Calculated properties

CdAg2GeTe4 [No. 7]
functional: r²SCAN
K0: 42 GPa

NbLi2Na2O4 [No. 13]
functional: r²SCAN
K0: 62 GPa

ThCr2Si2-type Co2LaSi2 [No. 139]
functional: r²SCAN
K0: 110 GPa

As2SeS2 [P21]
functional: r2SCAN+rVV10
K0: 19 GPa